Computed values

CaLa$_2$Te$_4$ in I-42d, tetragonal, evaluated at temperature T = 600 K / r2SCAN+rVV10 / cubic forces at classical thermal displacements percent of harmonic: 26 / four phonon percent of heat carrying phonons scattering: 20 / tunnelling percent of conductivity: 38
Ga$_2$GeSe in I-42d, tetragonal, valence-band holes / r2SCAN+SOC (remark: The undoped crystal's own electrons and holes change the coefficient by 10 μV/K or more up to 10¹⁸ per cm³ at 900 K, and the second set's often at heavier doping and lower temperature too. Those values hang on the gap, and on giving electrons and holes the same relaxation time. r2SCAN usually makes a gap too narrow. HSE06 gives these bands a gap of 1.14 eV) / highest power factor over relaxation time (with a coefficient of at least 100 microvolt per K, 300 K): 15 ×10¹⁰ W/(m K² s)